DFT results

Mo$_{2}$S$_{3}$ [P-1], (10-1) face by r²SCAN+rVV10 -> E$_{surf}$ 0.46 J/m2
NaAlS$_{2}$ [Pbca] by r²SCAN+rVV10 -> ΔH$_{f}$ -1.41 eV/atom
InSn7As2 [P1] by r²SCAN+rVV10 -> net magnetization 0.00 μB/atom
Sn$_{2}$AsTe [R-3m] by DFT-PBEsol -> incompressibility 59 GPa
Al$_{2}$Rh$_{4}$O$_{9}$ [P321], temperature: 300, mass of: Al, mass: 102.9 by Boltzmann equation in r²SCAN, with Al's mass set to 102.9 -> share of κ$_{lat}$ due to interband phonon tunnelling at 300 K (r2SCAN, Boltzmann equation, mass substitution on one element) 2.82 %, relative weight of four-phonon processes in the scattering of heat-conducting phonons at 300 K after changing the mass of one atomic species (r2SCAN Boltzmann transport) 3.1 %, phonon mean free path at 50% cumulative lattice thermal conductivity at 300 K (BTE, r2SCAN, one element's mass changed) 121.6 nm, κ$_{ph}$,a (300 K, r2SCAN BTE, modified mass for one atomic species) 16.39 W m⁻¹ K⁻¹, b-axis lattice thermal conductivity at 300 K (BTE, r2SCAN) with the atomic mass of one element changed 16.39 W m⁻¹ K⁻¹, κ$_{L}$ along c at 300 K (r2SCAN BTE, mass of one atomic species changed) 18.36 W m⁻¹ K⁻¹
BiNb$_{3}$S$_{6}$ [P6$_{3}$22], temperature: 300 by Boltzmann equation in r²SCAN -> mode-averaged phonon linewidth normalized by frequency at 300 K with the r2SCAN meta-GGA 0.7 %, relative coherence contribution to the lattice thermal conductivity at 300 K (BTE, r2SCAN) 2.60 %
CrTiO$_{2}$N [Cc] by DFT-HSE06 -> theoretical minimum direct band gap 3.25 eV
Zn$_{2}$W$_{3}$O$_{8}$ [P6$_{3}$mc] by DFT-r2SCAN -> ΔH$_{f}$ -1.98 eV/atom
Fe$_{2}$GeS$_{4}$ [I-42m] by DFT-r2SCAN -> incompressibility 43 GPa
Li$_{3}$NiIr$_{5}$Zn [Cm], (40-1) face, non-spin-polarized by DFT-PBEsol -> E$_{surf}$ 2.00 J/m2
Ba2SrC6F5 [P-6m2], compare: mixture by RPBE against the same mixture relaxed again -> RPBE reaction energy for formation from the competing phases 80 meV atom⁻¹
sulvanite-type Cu$_{3}$TaTe$_{4}$ by DFT-r2SCAN -> ΔH$_{f}$ -0.33 eV/atom
Hf$_{4}$CN$_{2}$ [C2/m] by r²SCAN, with independent particles -> k$_{film}$(365 nm) 1.87, optical constant n of the film at a wavelength of 365 nm 2.51
AgMg$_{2}$AlTe$_{4}$ [I-42m], (101) face by DFT-r2SCAN -> E$_{surf}$ 0.40 J/m2
Pt$_{7}$Cu [Fm-3m] by DFT-r2SCAN -> volumetric mass density 19.95 g/cc, energy above the lowest-energy combination of other phases -10 meV atom⁻¹, cohesive energy 5.52 eV/atom, density of states at the Fermi level 1.17 per eV per atom; vs experimental value: density = 19.958 g/cm³ (kitagohaite, Ca7Ge type, calculated from X-ray cell)
AlSbO4 [Pbcn] by DFT-r2SCAN -> modulus of elasticity in shear 150 GPa, modulus of elasticity in tension 371 GPa